We ran HSE12s on BiSbIn2O6 (R3) (remark: doubtful: it includes the strain energy of another functional's geometry) and found that its formation energy referenced to the R3c phases of BiInO3 and SbInO3 is 13.58 meV/atom.